Calculated properties

Crystal  Symmetry  Case  Method  Mean atomic volume [Å³/atom]
Sr2Ca4SeTe5  C2/m  +2% uniaxial strain along [010]  PET-OMat-S (machine-learned potential)  33.7